DFT results

Neutral Al(Ga) (site 2 of 3) in ordered Ga₀.₇₅Al₀.₂₅As (P3m1) (supercell size: 32 atoms, reference: pure elements) was studied in PBE+D3 (remark: doubtful: it includes the strain energy of another functional's geometry), where its defect formation enthalpy ΔHf equals -0.24 eV. Within PET-OMat-S (machine-learned potential), neutral v(Sr) in rock-salt SrS (S-rich limit, 32-atom supercell) is found to have a defect formation enthalpy ΔHf of 2.71 eV.